{"compound": "CuSi2P3", "space_group": "Cc", "system": "arsenic-for-phosphorus substitution (site 2 of 3), 1 in every 18 substituted", "method": "SevenNet-l3i5+D3(BJ) (machine-learned potential)", "substitutional energy [eV]": 0.45}